Simulation summary

- bare Mo(110) versus amorphous SiO2 with 4.1 OH per nm², initial uptake of MoCl5 after the inhibitor diethyl disulfide (100 Pa; a layer with a one-molecule gap in each cell wherever it stays), precursor at 10 Pa: transition-state theory on optB88-vdW//r2SCAN+rVV10 (no better than guessing on published processes) (remark: r2SCAN+rVV10 missed its lab check on sticking probabilities; first steps on ideal surfaces, not a film's selectivity; one patch of a glass that a learned potential made; the slab has a lower form; this approach missed its lab check on selectivity; uptake on Mo(110) is rough; uptake on SiO2 may be too low) log10 uptake rate on Mo(110) minus log10 uptake rate on SiO2 at 250 °C 0.0, log10 uptake rate on Mo(110) minus log10 uptake rate on SiO2 at 400 °C 0.4, log10 uptake rate on Mo(110) minus log10 uptake rate on SiO2 at 550 °C 1.0